compound	space group	system	method	remark	result
gaseous MnCp(CO)(OH2)	-	name: aqua(carbonyl)(cyclopentadienyl)manganese	binary-encounter-Bethe (BEB) theory on G0W0 levels//ωB97X-D3(BJ)	not checked against measurements; a ground state's spin is unsure	total ionisation cross section σ_ion for 50 eV electrons 20.8 Å²; total ionisation cross section σ_ion for 70 eV electrons 22.3 Å²; total ionisation cross section σ_ion for 100 eV electrons 22.1 Å²; total ionisation cross section σ_ion for 200 eV electrons 18.2 Å²; total ionisation cross section σ_ion for 500 eV electrons 11.1 Å²; total ionisation cross section σ_ion for 1000 eV electrons 6.84 Å²
zinc-blende Ge₀.₅Si₀.₅	#216	Rh substitutional on Ge	r2SCAN with HSE06 band edges	unreliable, as a larger cell changes the relaxation energy greatly	Franck–Condon shift for electron capture at charge +1 0.20 eV; average phonon energy ⟨ħω⟩ for electron trapping at a defect of charge +1 30 meV
AlN	-	Cr substitutional on Al, charge -1, spin 2, about C3v symmetry, nucleus: Al with 4 N at 1.83 to 1.91 Å, 3.12 Å from the atom with the most spin, mean of 6 alike	HSE06 hybrid DFT	the isotropic part lacks core polarization	²⁷Al Fermi contact coupling A_iso 4.05 MHz; axial part b of the aluminum-27 hyperfine interaction (A∥ = A_iso + 2b) 0.56 MHz
fluorinated anatase TiO2(101), with 5.2 terminal F and 5.2 bridging F per nm², after adsorbing 6.9 HF per nm²	-	1.16 nm² cell	r2SCAN+rVV10	a rebuilt layer, which a real surface needn't reach	⟨q_Bader⟩ before modification, surface O sites taking up 1 added H -1.18 e; mean Bader charge of surface O bonded to 1 added H, after modification -1.23 e; mean O–Ti back-bond length before modification, for back bonds that stay intact, surface O bonded to 1 of the added H 1.963 Å; final mean length of surviving O–Ti back bonds at surface O coordinated by 1 added H 1.971 Å
GaN(10-10), with one NH2 on each top Ga and one H on each top N, after adsorbing 6.1 HCl per nm²	-	removal of one surface atom as GaCl3(g), 0.99 nm² cell	r2SCAN+rVV10	not checked against measurements; an upper bound	energy cost of removal at the easiest site found, with any ligands abstracted from the surface 3.93 eV
α-cristobalite SiO₂(101) slab bearing 4.9 single silanols (≡Si-OH) per square nanometer of surface	-	gain peak (mostly the Si-O stretch of O bonded to Hf and Si) in the infrared difference spectrum (after less before, reacting groups only, field normal to the surface, 20 cm-1 line width) of the step Hf-O-H* + Hf(NMe2)4 → Hf-O-Hf(NMe2)3* + HNMe2 (earlier: HfCl4 binds at O-H and loses Cl as HCl, then H2O replaces the grafted group's Cl with OH, releasing HCl (three times)), 1.6 nm² cell	r2SCAN+rVV10	such values missed their lab check in r2SCAN+rVV10; the product may have lower forms	harmonic frequency 1037 cm⁻¹
ZnSe (space group F-43m) doped with Cu to 1.4×10²¹ cm⁻³ (6.25% substitution of Zn)	-	periodic array of neutral dopants, at the undoped r2SCAN lattice, no spin-orbit coupling	HSE06 on r2SCAN geometries	not checked against measurements	mean energy of the second-lowest minority-spin Cu d level in the valence band (above the valence band edge) -0.190 eV; bottom of the second-lowest minority-spin Cu d level in the valence band (above the valence band edge) -0.220 eV; top of the second-lowest minority-spin Cu d level in the valence band (above the valence band edge) -0.130 eV; filling of the second-lowest minority-spin Cu d level in the valence band 56 %; share on Cu of the second-lowest minority-spin Cu d level in the valence band 31 %
gas-phase reaction Ti(OMe)3(OiPr) → Ti(OMe)3 + OiPr	-	-	a collision-limit estimate on PBE0-D3(BJ)	not checked against measurements	log10 of the upper-bound first-order rate constant (s⁻¹) in the high-pressure limit at 200 °C -22.3; log10 of the upper-bound first-order rate constant (s⁻¹) in the high-pressure limit at 300 °C -14.8; log10 of the upper-bound first-order rate constant (s⁻¹) in the high-pressure limit at 400 °C -9.6